First-principles data

1. V at the Σ11 (113)[1-10] symmetric tilt grain boundary in fcc Cu, one solute atom per 0.85 nm²: r²SCAN (remark: not checked against measurements) surface segregation energy from a substitutional site in bulk Cu, solute at its most stable site on either fracture surface (negative if bound) -0.09 eV
2. Ru at the coincidence interface of Cu(111) with two sheets of 2H-MoS2, 1 solute per 1.04 nm², 19:12 surface unit cell match, twist angle 6.6°, MoS2 strain -0.2% and -0.2%: r²SCAN+rVV10 (remark: not checked against measurements; an idealized interface, with no sites tried inside the MoS2) ΔE_seg^s, bulk Cu substitutional site → Cu fracture surface (negative if segregation is favored) 0.12 eV